Simulation summary

Crystal; Symmetry; Theory; Result
UPb; I41/amd; DFT (r2SCAN); N(EF) with SOC 1.04 per eV per atom
W2Ru3Os3; Pm; DFT (r2SCAN); heat of formation -0.05 eV per atom
Tl3LaBr6; P21/c; r2SCAN+rVV10; "electric field gradient Vzz at La -1.53 ×10²¹ V/m²; ηQ(La) 0.68; La quadrupolar coupling constant CQ (absolute value) 7.60 MHz; highest-frequency La NQR line 1.55 MHz"
Sc6PdCu2; Immm; DFT (r2SCAN); "NN Cu–Cu separation 2.30 angstrom; nearest-neighbour bond length d(Sc–Cu) 2.63 angstrom; nearest-neighbour bond length d(Sc–Pd) 2.81 angstrom"
Cu2As; P4/nmm; DFT (r2SCAN); "T_lum (film thickness 10 nm) 48 %; width of the photon-energy range with hyperbolic dispersion 0.00 eV; mean ε2 over 800–2500 nm (interband only, no Drude term) 21"
MnHfTe4; P2/m; r2SCAN+rVV10; "elastic stiffness constant C44 12.3 GPa; elastic stiffness constant C55 8.0 GPa; elastic stiffness constant C66 21.7 GPa; elastic stiffness constant C15 -5.4 GPa; elastic stiffness constant C25 3.6 GPa; elastic stiffness constant C35 0.9 GPa"
Cs3Na3CdBr8; R-3m; r2SCAN+rVV10 shifted to the HSE06 gap; "refractive index for 589 nm light polarised normal to the c axis 1.72; refractive index at 589 nm for light polarized along c 1.74"
Ni2RhPt; I-4m2; DFT (r2SCAN); "absolute value of the spin moment μS at the Ni site (SOC included) 0.91 μ_B; absolute value of the spin moment μS at the Rh site (SOC included) 0.88 μ_B; absolute value of the spin moment μS at the Pt site (SOC included) 0.43 μ_B; total spin magnetization with SOC 2.96 μB per formula unit"
La4Ga; P-421c; DFT (r2SCAN); nearest-neighbour bond length d(La–Ga) 3.16 angstrom
TiNiIrGa; I-4m2; DFT (r2SCAN); "average atomic basin volume of titanium from Bader analysis 9.0 Å3; average atomic basin volume of nickel from Bader analysis 12.4 Å3; average atomic basin volume of iridium from Bader analysis 20.3 Å3; average atomic basin volume of gallium from Bader analysis 12.1 Å3"
Ti4Nb2Mo; P-1; DFT (r2SCAN); "L* value 80; color coordinate a* 2; b* 5; metric chroma C*ab 5"
MnNi3Zn4; Immm; DFT (r2SCAN); "μ0M 0.55 T; degree of spin polarisation at the Fermi energy -12 %"